Computed values

NaNbN$_{2}$ [R$\bar{3}$m]
functional: Meep, on r2SCAN with the gap of HSE06
zone efficiency of a planar lens at 532 nm: 9.9 %

FeCo$_{2}$B [Pnma]
functional: DFT-r2SCAN
net magnetization: 1.39 Bohr magnetons per atom

CuHgSeI [Pna21]
functional: DD-r2SCANH with spin-orbit coupling
calculated E$_{gap}$: 1.54 eV

K$_{2}$MoF$_{5}$ [C2/c]
functional: HSE06 with independent particles, at long wavelengths
static birefringence Δn (HSE06, IPA): 0.012
n(0) (HSE06, IPA): 1.45

NdRhCu (112) surface [Pnma]
functional: DFT-r2SCAN
surface energy σ: 1.25 J/m^2

V$_{4}$O$_{7}$ [P$\bar{1}$]
functional: r2SCAN+U
rigidity modulus: 92 GPa
tensile modulus: 243 GPa

beta-Cu$_{2}$V$_{2}$O$_{7}$, temperature: 300
functional: Boltzmann equation in the hybrid HSE06
remark: without scattering by spins
direction-averaged lattice thermal conductivity κ$_{lat}$ at 300 K from the HSE06 phonon BTE: 2.05 W/(m·K)
lattice thermal conductivity along the least conductive direction at 300 K (BTE, HSE06): 1.09 W/(m·K)
ratio of maximum to minimum directional lattice thermal conductivity at 300 K from the Boltzmann transport equation with HSE06: 2.57

WC-type ZrSe [P$\bar{6}$m2]
functional: DFT-r2SCAN
ΔE$_{f}$: -1.55 eV/atom

InGa$_{4}$Sb$_{5}$ [Imm2]
functional: r2SCAN+rVV10
crystal density: 5.63 g/cm³
E$_{hull}$ (compound itself excluded from the hull): 7 meV per atom
cohesive energy per atom: 3.07 eV/atom

La$_{2}$Pt$_{8}$As [Amm2]
functional: DFT-r2SCAN
crystal density: 15.17 g/cm³
E$_{hull}$ (compound itself excluded from the hull): -32 meV per atom
cohesive energy per atom: 6.04 eV/atom
electronic DOS g(E$_{F}$): 0.41 per eV per atom

Si$_{2}$TeSe [Pm]
functional: r2SCAN+rVV10
electronic DOS g(E$_{F}$): 0.048 per eV per atom

Mg2HgZnS4 [I-42m]
functional: DFT-HSE06
ΔE$_{f}$: -1.08 eV/atom

Ag2BeSiTe4 [I-4]
functional: AMSET without the carriers' screening of phonons (r2SCAN's bands fitted to HSE06's, with spin-orbit coupling)
ratio of POP to total scattering rate for holes in the pristine crystal at T = 900 K: 90 %
ratio of the maximum p-type power factor along the best axis to the worst-axis power factor at the same carrier concentration (AMSET, 900 K): 1.2
peak thermoelectric power factor (PF) for holes along the most favorable axis calculated with AMSET at 900 K: 22.3 μW/(cm K²)
hole conductivity σ$_{p}$ from AMSET (10¹⁹ holes/cm³, 900 K): 42 S/cm
AMSET carrier mobility at a p-type doping level of 10¹⁹ cm⁻³ and T = 900 K: 26 cm² V⁻¹ s⁻¹

ThB$_{2}$C [R$\bar{3}$m]
functional: DFT-r2SCAN
net magnetization: 0.00 Bohr magnetons per atom

FeGaAl [Pmmm]
functional: DFT-r2SCAN
site magnetic moment (max.): 1.92 Bohr magnetons
μ$_{0M}$: 0.00 T
spin polarization ratio at the Fermi energy (absolute value): 0.00 %
energy of the lowest non-ferromagnetic order relative to the ferromagnetic state: -83 meV per magnetic atom

F₉K₅Th [Cmc2₁], (221) facet
functional: r2SCAN+rVV10
remark: perhaps lowered by a distortion
surface energy σ: 0.53 J/m^2